Computed values

With DD-PBE0 on HSE06 geometries, we obtain for Ge on Al's site next to La on Al's site in α-Al2O3 (R-3c) (charge 0, spin 1/2, about C1 symmetry, nucleus: La with 9 O at 2.14 to 2.88 Å, part of the defect, 3.31 Å from the atom with the most spin) (remark: this charge is never the stable one) an atomic spin population (Voronoi partitioning) of 0.000 electrons.
With r²SCAN+rVV10, we obtain for the band of the up-and-down vibration of H bonded to three Ru (the lower in wavenumber of 2 such; one mode per cell) at the reacting site after the step SiH2* → SiH* + H* (earlier: SiH4 dissociates at its bond to H, then the fragment gives H to the face) on Ru(0001) with no preadsorbed species (cell covering 1.0 square nanometres) (remark: not checked against measurements; one H had left the Si atom beforehand, which the equation doesn't show; the product may have lower forms) an infrared intensity per cell for polarization perpendicular to the surface of 0.1 km/mol.
Calculations on the reaction Rh(acac)(cod)* → Rh(cod)* + acac* on Rh(111) precovered with 7.6 O per nm² (1.57 nm² cell, acac: acetylacetonate, cod: 1,5-cyclooctadiene) with harmonic transition-state theory on rev-vdW-DF2 (remark: this method missed its lab check on clean surfaces' barriers; the layer has a lower arrangement that the search missed; the layer rearranges into a higher form than its reference, and a lower one may exist; the search may have missed a lower arrangement of the layer; may be too fast, as any rise to the separated fragments isn't counted) yield a log10(s_r) at 300 °C, with s_r the reactive sticking coefficient without blocking by the layer of -0.3.
Calculations on a pair made of Se on the Si site and a Si vacancy (Se_{Si}–V_{Si}) in β-SiC (ground-state configuration along the migration path) with GGA-PBEsol (remark: not checked against measurements) yield a lowest principal value of the defect elastic dipole, q = +1, Fermi energy at the valence-band maximum (expansion positive) of -25.7 eV, a P_2 (principal elastic dipole components ordered P_1 ≤ P_2 ≤ P_3, positive = expansive), q = +1, E_F = E_VBM of -2.9 eV and a highest elastic dipole principal value for the defect with charge +1, Fermi level at the top of the valence band (expansion positive) of 4.0 eV.